When the (110) surface of MoMnAs (F-43m) (7.9 Å film) is calculated with r2SCAN+rVV10, the vacuum work function is 4.41 eV.

When Ta$_{\mathrm{Hf}}$ (next to 6 C) in rhombohedral Hf$_{4}$NbC$_{4}$N (R-3m, no. 166) (1 in 16) is calculated with r2SCAN, the a is 3.240 Å, the unit cell dimension c is 39.55 Å, the average nearest-neighbor distance at the 6-coordinate dopant site is 2.272 Å and the atomic volume change ΔΩ/Ω$_{0}$ is -0.640 %.

We ran HSE06 on a neutral Ca vacancy in CaCrF6 (R-3) (32-atom cell, from the pure elements) (remark: doubtful: it includes the strain energy of another functional's geometry) and found that its formation energy is 13.58 eV.

We ran r2SCAN on Te$_{\mathrm{Ge}}^{0}$ in monoclinic Ag$_{2}$GeTe$_{3}$ (Cm, no. 8) (30-atom cell) and found that its density of states within about 0.4 eV of the Fermi energy is 0.172 states/eV per atom.

We ran LDA on hexagonal Sr$_{3}$Ca$_{3}$As$_{4}$P$_{2}$ (P-62m, no. 189) (remark: doubtful: it includes the strain energy of another functional's geometry) and found that its mixing energy relative to Ca$_{3}$As$_{2}$P and Sr$_{3}$As$_{2}$P in the P-62m structure is 13.73 meV/atom.

When tetragonal Sn$_{2}$HgS$_{3}$ (I4/mmm, no. 139) is calculated with HSE03+SOC, the calculated bandgap energy is 0.00 eV.

We ran r2SCAN on Mg$_{\mathrm{i}}^{0}$ in rhombohedral Mg$_{3}$Hf$_{2}$ (R-3m, no. 166) (35-atom cell) and found that its density of states within about 0.4 eV of the Fermi energy is 0.607 states/eV per atom.

When a (10-10)-oriented surface of trigonal NiAl$_{5}$ (P-3m1, no. 164) (4.9 Å film) is calculated with MEAM (force field), the surface energy per unit area is 0.94 J/m^2.

When Ge substituting for Si in Pd4SiP (Fddd) (1 in 4) is calculated with PBEsol, the density of states within about 0.4 eV of the Fermi energy is 0.556 states/eV per atom.

We ran HSE06 on Hg$_{\mathrm{Cd}}^{0}$ (site 4 of 5) in triclinic Cd$_{5}$Hg$_{2}$ZnS$_{8}$ (P1, no. 1) (32-atom cell) and found that its average outward breathing displacement of the defect's nearest neighbours is 0.013 Å and its maximum change in position of a host atom is 0.014 Å.

When a (10-10)-oriented surface of KLi2AsBr6 (R-3) (thickness t = 7.7 Å) is calculated with HSE06, the calculated minimum direct band gap is 2.300 eV.

We ran PET-OMAD-S (machine-learned potential) on rhombohedral La$_{6}$Al$_{7}$ (R-3m, no. 166) and found that its bulk modulus K is 51 GPa.